First-principles data

M'-yttrium orthotantalate (+2% biaxial strain in the (100) plane) was studied in r²SCAN, where its ε(0) equals 17.3.
Within HISS, Cs2PuBr6 (P-3m1) is found to have a largest atomic spin magnetic moment of 4.087 μ_B.
InAuCu2Sn8 (I4/mmm) was studied in N12, where its heat of formation equals -0.01 eV per atom.
Zn4SeS2Te (I-4) (+2% biaxial strain in the (100) plane) was studied in GGA-PBEsol, where its strain-induced change in total energy equals 4.298 meV/atom and its mean biaxial stress (tension positive) equals 1.539 GPa.